Simulation summary

r2SCAN+rVV10 gives a 4-atom Rh cluster on bare W-terminated WC(0001) (lowest flat-lying form) a closest Rh···Rh contact within the cluster of 2.82 Å, a shortest distance to a surface W atom of 2.46 Å, a Bader net charge on the supported cluster (positive = electron-deficient) of -2.50 e, a sum of the Hirshfeld spin moments of the cluster atoms of 0.0 μ_B and an E_adh (vs. isolated cluster at its as-adsorbed geometry, positive if bound) of 20.34 eV.

r2SCAN+rVV10 predicts that a 3-atom Rh cluster on β-Si3N4(0001) with 6.0 Si-H and 6.0 NH per nm² (lowest form found, including any reaction with the surface) (remark: it reacts with the surface, and a lower structure may well be missing) has a closest Rh···Rh contact within the cluster of 2.55 Å, a shortest distance to a surface H atom of 1.59 Å, a Bader net charge on the supported cluster (positive = electron-deficient) of -1.06 e, a sum of the Hirshfeld spin moments of the cluster atoms of 0.9 μ_B and an E_adh (vs. isolated cluster at its as-adsorbed geometry, positive if bound) of 6.95 eV.